Sn substituting for Ge in plane 1 at the interface of amorphous Ti0.50(Si,Ge)0.50 on Si0.5Ge0.5 (site 4, with 3 Ti, 2 Ge and 1 Si neighbors, sample 9) | r²SCAN (our DFT code, on VASP's structure, spin orbit: False) | ΔE_seg (bulk reference): -0.106 eV | electron SBH shift: 0.100 eV
P substituting for Si in atomic plane 3 of the interface between amorphous Ti0.62(Si,Ge)0.38 and Si0.5Ge0.5 (site 1, 4 Si nearest neighbours, sample 3) | r²SCAN (VASP, relaxed) | ΔE_seg (bulk reference): -0.697 eV | electron SBH shift: -0.387 eV | volume change on adding the dopant: -0.443 Å^3